Formula	Space group	Case	Theory	Remark	Surface energy σ [J/m^2]	expt.
BeFeF4(112) slab	Cmcm, orthorhombic	-	r²SCAN+rVV10	-	0.59	-
MgPt5Si(001) slab	P4/mmm, tetragonal	-	r²SCAN	-	1.82	-
KAuO2(100) slab	Pmmm, orthorhombic	-	r²SCAN	may be polar	1.03	-
GeSb2(01-11) slab	P-3m1, trigonal	-	r²SCAN+rVV10	-	0.49	-
(SF3)(BF4)	I-42m, tetragonal	(101) surface	r²SCAN	-	0.03	-
Ti(0001) slab	R-3m, rhombohedral	-	r²SCAN+D4	-	2.12	Ti (P63/mmc): mean surface energy 1.7 J/m²
BaSrPbSi3O9(010) slab	P-1, triclinic	-	r²SCAN	-	0.22	-
Zr2Si3(112) slab	I-4m2, tetragonal	-	r²SCAN	-	1.70	-
NdAg2Ge2	I4/mmm	(114) surface	r²SCAN	-	1.06	-
Rb3AsTe3(100) slab	C2/c, monoclinic	-	r²SCAN+rVV10	-	0.29	-
ThRhSn(21-31) slab	P-62m, hexagonal	-	r²SCAN+rVV10	-	1.57	-
Ni4Be3Si2(01-12) slab	R-3m, rhombohedral	non-spin-polarized	PBEsol	-	2.22	-
NaBa4Ge2ON5(-141) slab	P-1, triclinic	-	r²SCAN	-	0.69	-
FeCo2Ni3Pt3(111) slab	C2, monoclinic	-	r²SCAN	-	2.21	-
ZnBeS2(130) slab	Pmc21, orthorhombic	-	r²SCAN	-	0.53	-
Mn2GeO6(20-1) slab	C2/m, monoclinic	-	r²SCAN	-	0.43	-
LiTi2CO2(01-13) slab	P-3m1, trigonal	-	r²SCAN	-	1.24	-
AgGa3(101) slab	Pmm2, orthorhombic	-	r²SCAN+rVV10	-	0.77	-
chalcopyrite ZnGeSb2(100) slab	-	-	r²SCAN+rVV10	-	0.71	-
YIr3B(100) slab	Pm-3m, cubic	-	r²SCAN+rVV10	-	2.66	-
TlV3O8(101) slab	P21/m, monoclinic	-	r²SCAN	perhaps lowered by a distortion	0.41	-
Pd7Te3(20-1) slab	C2/m, monoclinic	-	r²SCAN	perhaps lowered by a distortion	0.45	-
Ta4WGa3C(10-10) slab	P6322, hexagonal	-	r²SCAN	-	2.35	-
CaPtSi(520) slab	P213, cubic	-	r²SCAN	-	1.29	-
Hf5Te4(210) slab	I4/m, tetragonal	-	r²SCAN	-	0.69	-
BaSr8La3O12(101) slab	P4/mmm, tetragonal	-	r²SCAN	perhaps lowered by a distortion	0.66	-
Ba2Te7O16	C2	(001) surface	r²SCAN	-	0.31	-
Mg3HgTe4(100) slab	P-43m, cubic	-	r²SCAN	-	0.45	-
Hf2IrAl3(20-21) slab	P63/mmc, hexagonal	-	PBEsol	-	1.91	-
GeTe4(103) slab	I-42d, tetragonal	-	r²SCAN+rVV10	perhaps lowered by a distortion	0.34	-
K4Dy3BiSe8	R-3m	(0001) surface	r²SCAN	-	0.51	-
CO2	Pa-3	(100) surface	r²SCAN+rVV10	-	0.14	-